Simulation summary

| Crystal | Symmetry | Method | Result |
|---|---|---|---|
| ordered ScSe<sub>0.75</sub>S<sub>0.25</sub> | Cmmm | DFT (r2SCAN) | V<sub>zz</sub>(S) 0.45 ×10²¹ V/m²; η of the EFG at S 0.11; magnitude of C<sub>Q</sub>(S) 0.751 MHz; max. NQR freq. (S) 0.376 MHz |
| BaMg<sub>2</sub>S<sub>3</sub> | Immm | hybrid DFT (HSE06) | calculated minimum vertical gap between the valence and conduction bands 3.34 eV; calculated E<sub>g</sub> (with SOC) 2.94 eV |